DFT results

compound, space group, system, method, remark, result
low quartz (SiO2), -, "N_O–Ge_Si, lowest-energy configuration for each charge state", hybrid DFT (HSE06), the supercell may bias an open shell's anisotropy; not checked against measurements, "change in formation energy at a hydrostatic volume change of -1.5% (charge +1, Fermi level at the valence band top) 14 meV; change in formation energy at a hydrostatic volume change of +1.5% (charge +1, Fermi level at the valence band top) -9 meV; change in formation energy at -2% biaxial strain in the (001) plane (charge +1, Fermi level at the valence band top) 11 meV; change in formation energy at +2% biaxial strain in the (001) plane (charge +1, Fermi level at the valence band top) 6 meV; change in formation energy at -1% strain under uniaxial stress along [100] in the most favourable orientation (charge +1, Fermi level at the valence band top) -7 meV; change in formation energy at +1% strain under uniaxial stress along [100] in the most favourable orientation (charge +1, Fermi level at the valence band top) -6 meV"
monoclinic Ga2O3, -, "Fe_Ga–Be_Ga, lowest-energy configuration for each charge state", hybrid DFT (HSE06), the supercell may bias an open shell's anisotropy; not checked against measurements, "change in formation energy at a hydrostatic volume change of -1.5% (charge -1, Fermi level at the valence band top) -97 meV; change in formation energy at a hydrostatic volume change of +1.5% (charge -1, Fermi level at the valence band top) 90 meV; change in formation energy at -2% biaxial strain in the (001) plane (charge -1, Fermi level at the valence band top) -171 meV; change in formation energy at +2% biaxial strain in the (001) plane (charge -1, Fermi level at the valence band top) 53 meV; change in formation energy at -1% strain under uniaxial stress along [100] (charge -1, Fermi level at the valence band top) -2 meV; change in formation energy at +1% strain under uniaxial stress along [100] (charge -1, Fermi level at the valence band top) -1 meV"
c-Si, -, "F_i–Bi_Si, lowest-energy configuration for each charge state", hybrid DFT (HSE06), -, change in formation energy at a hydrostatic volume change of -1.5% (charge 0) 212 meV; change in formation energy at a hydrostatic volume change of +1.5% (charge 0) -206 meV; change in formation energy at -2% biaxial strain in the (001) plane in the most favourable orientation (charge 0) 356 meV; change in formation energy at +2% biaxial strain in the (001) plane in the most favourable orientation (charge 0) -343 meV; change in formation energy at -1% strain under uniaxial stress along [110] in the most favourable orientation (charge 0) 80 meV; change in formation energy at +1% strain under uniaxial stress along [110] in the most favourable orientation (charge 0) -84 meV
monoclinic ZrO2, P21/c, "F_i–Ga_Zr, lowest-energy configuration for each charge state", hybrid DFT (HSE06), not checked against measurements, "change in formation energy at a hydrostatic volume change of -1.5% (charge -2, Fermi level at the valence band top) -36 meV; change in formation energy at a hydrostatic volume change of +1.5% (charge -2, Fermi level at the valence band top) 63 meV; change in formation energy at -2% biaxial strain in the (001) plane (charge -2, Fermi level at the valence band top) -33 meV; change in formation energy at +2% biaxial strain in the (001) plane (charge -2, Fermi level at the valence band top) 122 meV; change in formation energy at -1% strain under uniaxial stress along [100] (charge -2, Fermi level at the valence band top) -56 meV; change in formation energy at +1% strain under uniaxial stress along [100] (charge -2, Fermi level at the valence band top) 67 meV"
wurtzite GaN, -, "P_N–Be_Ga, lowest-energy configuration for each charge state", hybrid DFT (HSE06), not checked against measurements, "change in formation energy at a hydrostatic volume change of -1.5% (charge +1, Fermi level at the valence band top) 129 meV; change in formation energy at a hydrostatic volume change of +1.5% (charge +1, Fermi level at the valence band top) -134 meV; change in formation energy at -2% biaxial strain in the (001) plane (charge +1, Fermi level at the valence band top) 140 meV; change in formation energy at +2% biaxial strain in the (001) plane (charge +1, Fermi level at the valence band top) -100 meV; change in formation energy at -1% strain under uniaxial stress along [100] in the most favourable orientation (charge +1, Fermi level at the valence band top) -55 meV; change in formation energy at +1% strain under uniaxial stress along [100] in the most favourable orientation (charge +1, Fermi level at the valence band top) -108 meV"
4H-SiC, -, "complex formed by a vanadium dopant on a silicon site and a sulfur dopant on a carbon site, lowest-energy configuration for each charge state", hybrid DFT (HSE06), not checked against measurements, "change in formation energy at a hydrostatic volume change of -1.5% (charge +2, Fermi level at the valence band top) 248 meV; change in formation energy at a hydrostatic volume change of +1.5% (charge +2, Fermi level at the valence band top) -242 meV; change in formation energy at -2% biaxial strain in the (001) plane (charge +2, Fermi level at the valence band top) 1013 meV; change in formation energy at +2% biaxial strain in the (001) plane (charge +2, Fermi level at the valence band top) -630 meV; change in formation energy at -1% strain under uniaxial stress along [100] in the most favourable orientation (charge +2, Fermi level at the valence band top) 294 meV; change in formation energy at +1% strain under uniaxial stress along [100] in the most favourable orientation (charge +2, Fermi level at the valence band top) -96 meV"